With LAK on r2SCAN geometries, we obtain for a Zn atom (neighbours O at 1.90, 1.93, 1.99 and 2.00 Å; nearest metal Zn at 2.74 Å; 4.1 Å from the defect) at an O vacancy holding one H (charge 0; as H on metal; the missing O was bonded to 1 Ga and 3 Zn; nearest metals Ga at 1.7 Å, Zn at 2.0 Å, Zn at 2.0 Å, Zn at 2.2 Å and Zn at 3.1 Å) in amorphous Ga-Zn oxide (Ga:Zn = 1:5) (remark: a learned potential made the glass; this form is never the stable one in HSE06) a net s spin on the atom (in its PAW sphere) of 0.003 electrons, a net p spin on the atom (in its PAW sphere) of 0.003 electrons and a net d spin on the atom (in its PAW sphere) of 0.002 electrons.

With r2SCAN, we obtain for an In atom (neighbours O at 2.01, 2.04, 2.12, 2.23 and 2.31 Å; nearest metal In at 3.27 Å; 2.28 Å from the defect) at an O vacancy (charge +1; the missing O was bonded to 3 In; nearest metals In at 2.0 Å, In at 2.1 Å, In at 2.3 Å, In at 3.3 Å and Ga at 3.6 Å) in amorphous multicomponent oxide with In, Ga and Zn cations in a mole ratio of 3:1:1 (remark: a learned potential made the glass; it may ionize in a larger cell; this form is never the stable one in HSE06) a net s spin on the atom (in its PAW sphere) of 0.005 electrons, a net p spin on the atom (in its PAW sphere) of 0.002 electrons and a net d spin on the atom (in its PAW sphere) of 0.002 electrons.

Calculations on an O atom (neighbours Ga at 1.83 Å (which has 4 O), Zn at 2.00 Å (5 O), In at 2.12 Å (4 O); 2.41 Å from the defect) at an O vacancy holding one H (charge 0; as H on metal; the missing O was bonded to 1 In and 2 Ga; nearest metals Ga at 1.7 Å, In at 2.3 Å, Ga at 2.5 Å, Ga at 3.5 Å and Zn at 3.6 Å) in reduced-density amorphous InGaZnO4 (ρ = 5.53 g cm⁻³) with LAK on r2SCAN geometries (remark: a learned potential made the glass; it may ionize in a larger cell; this form is never the stable one in HSE06) yield a net s spin on the atom (in its PAW sphere) of 0.006 electrons and a net p spin on the atom (in its PAW sphere) of 0.055 electrons.

With r2SCAN, we obtain for a Ga atom (neighbours O at 1.83, 1.83, 1.88 and 1.89 Å; nearest metal In at 2.99 Å; 4.7 Å from the defect) at an O vacancy (charge +1; the missing O was bonded to 1 In and 2 Ga; nearest metals Ga at 1.7 Å, In at 2.7 Å, Ga at 2.9 Å, Ga at 3.0 Å and Zn at 3.1 Å) in amorphous multicomponent oxide with In, Ga and Zn cations in a mole ratio of 1:2:1 (remark: a learned potential made the glass; this form is never the stable one in HSE06) a net s spin on the atom (in its PAW sphere) of 0.003 electrons, a net p spin on the atom (in its PAW sphere) of 0.003 electrons and a net d spin on the atom (in its PAW sphere) of 0.001 electrons.

Calculations on an In atom (neighbours O at 2.05, 2.06, 2.07 and 2.08 Å; nearest metal Ga at 3.31 Å; 4.29 Å from the defect) at an O vacancy (charge +1; the missing O was bonded to 3 In; nearest metals In at 2.1 Å, In at 2.4 Å, In at 3.2 Å, In at 3.3 Å and Ga at 3.5 Å) in amorphous multicomponent oxide with In, Ga and Zn cations in a mole ratio of 3:2:1 with LAK on r2SCAN geometries (remark: a learned potential made the glass; it may ionize in a larger cell; this form is never the stable one in HSE06) yield a net s spin on the atom (in its PAW sphere) of 0.010 electrons, a net p spin on the atom (in its PAW sphere) of 0.002 electrons and a net d spin on the atom (in its PAW sphere) of 0.000 electrons.

With HSE06 on r2SCAN geometries, we obtain for an In atom (neighbours O at 2.08, 2.12, 2.12 and 2.18 Å; nearest metal Zn at 2.81 Å; 1.96 Å from the defect) with the most spin in its sphere at an O vacancy (charge +1; the missing O was bonded to 3 In and 1 Zn; nearest metals In at 2.0 Å, Zn at 2.0 Å, In at 2.4 Å, In at 2.8 Å and Zn at 3.7 Å) in amorphous multicomponent oxide with In, Ga and Zn cations in a mole ratio of 1:1:2 (remark: a learned potential made the glass; this form is never the stable one in HSE06) a net s spin on the atom (in its PAW sphere) of 0.089 electrons, a net p spin on the atom (in its PAW sphere) of 0.055 electrons and a net d spin on the atom (in its PAW sphere) of 0.010 electrons.

With LAK on r2SCAN geometries, we obtain for a Zn atom (neighbours O at 1.93, 1.96, 2.02 and 2.19 Å; nearest metal In at 2.96 Å; 2.16 Å from the defect) at an O vacancy (charge +1; the missing O was bonded to 3 In and 1 Zn; nearest metals In at 2.1 Å, Zn at 2.2 Å, In at 2.2 Å, In at 2.6 Å and Ga at 3.3 Å) in amorphous multicomponent oxide with In, Ga and Zn cations in a mole ratio of 2:1:1 (remark: a learned potential made the glass; it may ionize in a larger cell; this form is never the stable one in HSE06) a net s spin on the atom (in its PAW sphere) of 0.008 electrons, a net p spin on the atom (in its PAW sphere) of 0.004 electrons and a net d spin on the atom (in its PAW sphere) of 0.004 electrons.

With LAK on r2SCAN geometries, we obtain for an In atom (neighbours O at 2.05, 2.05, 2.16, 2.19, 2.20 and 2.56 Å; nearest metal Ga at 3.02 Å; 4.53 Å from the defect) at an O vacancy (charge +1; the missing O was bonded to 2 Ga; nearest metals Ga at 1.9 Å, Ga at 2.4 Å, Zn at 2.7 Å, Ga at 2.9 Å and Zn at 3.0 Å) in amorphous multicomponent oxide with In, Ga and Zn cations in a mole ratio of 1:4:1 (remark: a learned potential made the glass; this form is never the stable one in HSE06) a net s spin on the atom (in its PAW sphere) of 0.003 electrons, a net p spin on the atom (in its PAW sphere) of 0.000 electrons and a net d spin on the atom (in its PAW sphere) of 0.001 electrons.

Calculations on an H atom (neighbours Zn at 1.77 Å (which has 4 O); nearest O at 2.46 and 2.54 Å) with the most spin in its sphere at interstitial H (charge 0; as H on metal; nearest metals Zn at 1.8 Å, Ga at 2.4 Å, Ga at 2.6 Å, Ga at 3.1 Å and Ga at 3.3 Å) in amorphous multicomponent oxide with In, Ga and Zn cations in a mole ratio of 1:3:2 with r2SCAN (remark: a learned potential made the glass; this form is never the stable one in HSE06) yield a net s spin on the atom (in its PAW sphere) of 0.282 electrons.

With r2SCAN, we obtain for an O atom (neighbours Ga at 1.86 Å (which has 5 O), Ga at 1.89 Å (3 O), Zn at 1.90 Å (4 O); 3.34 Å from the defect) at an O vacancy holding one H (charge 0; as H on metal; the missing O was bonded to 3 Ga; nearest metals Ga at 1.7 Å, Ga at 2.2 Å, Ga at 2.4 Å, Ga at 3.1 Å and Zn at 3.5 Å) in amorphous GaZnO_x (Ga/Zn = 5/1) (remark: a learned potential made the glass; this form is never the stable one in HSE06) a net s spin on the atom (in its PAW sphere) of 0.008 electrons and a net p spin on the atom (in its PAW sphere) of 0.073 electrons.

Calculations on a Zn atom (neighbours O at 1.84, 1.85 and 1.94 Å; nearest metal Zn at 2.74 Å; 2.49 Å from the defect) at an O vacancy (charge +1; the missing O was bonded to 1 Ga and 2 Zn; nearest metals Zn at 1.7 Å, Ga at 1.9 Å, Zn at 2.5 Å, Zn at 3.4 Å and Zn at 3.4 Å) in amorphous GaZnO_x (Ga/Zn = 1/2) with LAK on r2SCAN geometries (remark: a learned potential made the glass; this form is never the stable one in HSE06) yield a net s spin on the atom (in its PAW sphere) of -0.002 electrons, a net p spin on the atom (in its PAW sphere) of -0.001 electrons and a net d spin on the atom (in its PAW sphere) of 0.005 electrons.

With r2SCAN, we obtain for an In atom (neighbours O at 2.11, 2.14, 2.15, 2.18 and 2.20 Å; nearest metal In at 3.13 Å; 2.02 Å from the defect) at an O vacancy (charge +1; the missing O was bonded to 3 In; nearest metals In at 2.0 Å, In at 2.0 Å, In at 2.2 Å, Ga at 3.5 Å and Zn at 3.7 Å) in amorphous multicomponent oxide with In, Ga and Zn cations in a mole ratio of 3:1:2 (remark: a learned potential made the glass; this form is never the stable one in HSE06) a net s spin on the atom (in its PAW sphere) of 0.027 electrons, a net p spin on the atom (in its PAW sphere) of 0.025 electrons and a net d spin on the atom (in its PAW sphere) of 0.010 electrons.

With r2SCAN, we obtain for an In atom (neighbours O at 2.05, 2.13, 2.18, 2.20 and 2.27 Å; H at 2.09 Å; nearest metal Zn at 3.02 Å; 2.09 Å from the defect) at interstitial H (charge 0; as H on metal; nearest metals Zn at 1.8 Å, Zn at 1.9 Å, In at 2.1 Å, Zn at 2.1 Å and In at 3.2 Å) in amorphous In-Ga-Zn oxide (In:Ga:Zn = 5:1:6) (remark: a learned potential made the glass; the structure isn't a minimum in HSE06; this form is never the stable one in HSE06) a net s spin on the atom (in its PAW sphere) of -0.003 electrons, a net p spin on the atom (in its PAW sphere) of -0.001 electrons and a net d spin on the atom (in its PAW sphere) of 0.010 electrons.

Calculations on an O atom (neighbours Ga at 1.78 Å (which has 3 O), In at 2.09 Å (6 O), In at 2.19 Å (6 O); 3.19 Å from the defect) at an O vacancy holding one H (charge 0; as H on metal; the missing O was bonded to 1 In and 2 Ga; nearest metals In at 1.9 Å, Ga at 2.0 Å, Ga at 2.3 Å, Ga at 3.2 Å and Ga at 3.6 Å) in amorphous InGaO_x (In/Ga = 1/5) with LAK on r2SCAN geometries (remark: a learned potential made the glass; this form is never the stable one in HSE06) yield a net s spin on the atom (in its PAW sphere) of 0.002 electrons and a net p spin on the atom (in its PAW sphere) of 0.046 electrons.

Calculations on a Zn atom (neighbours O at 1.91, 1.95, 1.99 and 2.02 Å; nearest metal Zn at 2.91 Å; 2.35 Å from the defect) at interstitial H (charge 0; as H on metal; nearest metals Zn at 1.7 Å, In at 2.2 Å, Zn at 2.3 Å, Zn at 2.7 Å and In at 3.2 Å) in amorphous InZnO_x (In/Zn = 1/2) with HSE06 on r2SCAN geometries (remark: a learned potential made the glass; the structure isn't a minimum in HSE06; this form is never the stable one in HSE06) yield a net s spin on the atom (in its PAW sphere) of -0.002 electrons, a net p spin on the atom (in its PAW sphere) of -0.003 electrons and a net d spin on the atom (in its PAW sphere) of 0.009 electrons.

Calculations on an O atom (neighbours Ga at 1.79 Å (which has 3 O), Ga at 1.83 Å (4 O), Zn at 2.10 Å (5 O); 3.11 Å from the defect) at an O vacancy (charge +1; the missing O was bonded to 1 Ga and 3 Zn; nearest metals Zn at 2.1 Å, Zn at 2.2 Å, Zn at 2.5 Å, Ga at 2.5 Å and Ga at 3.1 Å) in amorphous multicomponent oxide with In, Ga and Zn cations in a mole ratio of 1:3:6 with LAK on r2SCAN geometries (remark: a learned potential made the glass; this form is never the stable one in HSE06) yield a net s spin on the atom (in its PAW sphere) of 0.006 electrons and a net p spin on the atom (in its PAW sphere) of 0.066 electrons.

Calculations on a Zn atom (neighbours O at 1.84, 1.87 and 2.16 Å; nearest metal Zn at 2.81 Å; 2.08 Å from the defect) at an O vacancy (charge +1; the missing O was bonded to 1 In and 3 Zn; nearest metals Zn at 1.5 Å, Zn at 2.1 Å, In at 2.5 Å, Zn at 3.5 Å and Ga at 3.6 Å) in amorphous multicomponent oxide with In, Ga and Zn cations in a mole ratio of 2:1:2 with LAK on r2SCAN geometries (remark: a learned potential made the glass; it may ionize in a larger cell; this form is never the stable one in HSE06) yield a net s spin on the atom (in its PAW sphere) of 0.014 electrons, a net p spin on the atom (in its PAW sphere) of 0.027 electrons and a net d spin on the atom (in its PAW sphere) of 0.019 electrons.

With LAK on r2SCAN geometries, we obtain for an In atom (neighbours O at 2.11, 2.15, 2.16, 2.17 and 2.20 Å; nearest metal Ga at 3.22 Å; 6.38 Å from the defect) at an O vacancy holding one H (charge 0; as H on metal; the missing O was bonded to 2 In, 1 Ga and 1 Zn; nearest metals Zn at 2.0 Å, In at 2.3 Å, In at 2.3 Å, Ga at 2.3 Å and Ga at 3.3 Å) in amorphous multicomponent oxide with In, Ga and Zn cations in a mole ratio of 4:1:1 (remark: a learned potential made the glass; it may ionize in a larger cell; this form is never the stable one in HSE06) a net s spin on the atom (in its PAW sphere) of 0.004 electrons, a net p spin on the atom (in its PAW sphere) of 0.002 electrons and a net d spin on the atom (in its PAW sphere) of 0.001 electrons.

Calculations on an O atom (neighbours Zn at 2.04 Å (which has 5 O), Zn at 2.05 Å (4 O), In at 2.22 Å (6 O), In at 2.31 Å (5 O), In at 2.61 Å (6 O); H at 2.25 Å; 2.25 Å from the defect) at interstitial H (charge 0; as H on metal; nearest metals Zn at 1.7 Å, Zn at 2.2 Å, Zn at 2.6 Å, In at 2.6 Å and Zn at 2.6 Å) in amorphous In-Zn oxide (In:Zn = 1:5) with r2SCAN (remark: a learned potential made the glass; this form is never the stable one in HSE06) yield a net s spin on the atom (in its PAW sphere) of 0.004 electrons and a net p spin on the atom (in its PAW sphere) of 0.080 electrons.

With r2SCAN, we obtain for a Zn atom (neighbours O at 1.87, 1.94 and 2.00 Å; nearest metal In at 2.96 Å; 2.36 Å from the defect) at an O vacancy holding one H (charge 0; as H on metal; the missing O was bonded to 3 In; nearest metals In at 1.7 Å, Zn at 2.4 Å, In at 2.5 Å, Zn at 2.5 Å and Zn at 3.2 Å) in amorphous In-Zn oxide (In:Zn = 2:1) (remark: a learned potential made the glass; the structure isn't a minimum in HSE06; it may ionize in a larger cell; this form is never the stable one in HSE06) a net s spin on the atom (in its PAW sphere) of -0.003 electrons, a net p spin on the atom (in its PAW sphere) of 0.009 electrons and a net d spin on the atom (in its PAW sphere) of 0.018 electrons.

With HSE06 on r2SCAN geometries, we obtain for an O atom (neighbours Ga at 1.88 Å (which has 3 O), Ga at 1.89 Å (4 O), Zn at 2.09 Å (4 O); 3.22 Å from the defect) at an O vacancy (charge +1; the missing O was bonded to 2 Ga and 1 Zn; nearest metals Ga at 1.9 Å, Zn at 2.3 Å, Ga at 2.4 Å, Ga at 2.9 Å and Ga at 3.3 Å) in amorphous GaZnO_x (Ga/Zn = 2/1) (remark: a learned potential made the glass; this form is never the stable one in HSE06) a net s spin on the atom (in its PAW sphere) of 0.004 electrons and a net p spin on the atom (in its PAW sphere) of 0.051 electrons.

Calculations on an In atom (neighbours O at 2.07, 2.10, 2.16, 2.21, 2.41 and 2.47 Å; nearest metal Ga at 2.88 Å; 4.02 Å from the defect) at an O vacancy (charge +1; the missing O was bonded to 1 In and 2 Ga; nearest metals Ga at 1.7 Å, In at 2.1 Å, Ga at 2.5 Å, In at 3.1 Å and Ga at 3.6 Å) in amorphous In-Ga oxide (In:Ga = 1:2) with LAK on r2SCAN geometries (remark: a learned potential made the glass; this form is never the stable one in HSE06) yield a net s spin on the atom (in its PAW sphere) of 0.004 electrons, a net p spin on the atom (in its PAW sphere) of 0.001 electrons and a net d spin on the atom (in its PAW sphere) of 0.001 electrons.

With LAK on r2SCAN geometries, we obtain for a Ga atom (neighbours O at 1.78, 1.84 and 1.87 Å; nearest metal Zn at 2.71 Å; 1.93 Å from the defect) with the most spin in its sphere at an O vacancy holding two H (charge +1; as H2; the missing O was bonded to 2 Ga and 2 Zn; nearest metals Ga at 1.9 Å, Zn at 2.4 Å, Zn at 3.0 Å, Zn at 3.0 Å and Ga at 3.1 Å) in amorphous GaZnO_x (Ga/Zn = 1/1) (remark: a learned potential made the glass; this form is never the stable one in HSE06) a net s spin on the atom (in its PAW sphere) of 0.070 electrons, a net p spin on the atom (in its PAW sphere) of 0.077 electrons and a net d spin on the atom (in its PAW sphere) of 0.013 electrons.

With r2SCAN, we obtain for an O atom (neighbours In at 2.11 Å (which has 5 O), Zn at 2.12 Å (4 O), In at 2.17 Å (5 O), In at 2.20 Å (6 O); 2.89 Å from the defect) at an O vacancy (charge +1; the missing O was bonded to 2 In and 2 Zn; nearest metals In at 2.0 Å, Zn at 2.4 Å, In at 2.5 Å, Zn at 2.7 Å and Zn at 2.8 Å) in amorphous In-Zn oxide (In:Zn = 1:3) (remark: a learned potential made the glass; it may ionize in a larger cell; this form is never the stable one in HSE06) a net s spin on the atom (in its PAW sphere) of 0.007 electrons and a net p spin on the atom (in its PAW sphere) of 0.049 electrons.